At the r²SCAN+rVV10 shifted to the HSE06 gap level, C22H16Cd2N6O8 (P-1) shows a refractive index n at 37° from [010] (λ = 589 nm) of 1.67, a refractive index n at 53° from [010] (λ = 589 nm) of 1.83 and a real part of the refractive index at 589 nm with the electric field 32° off the a axis of 2.10.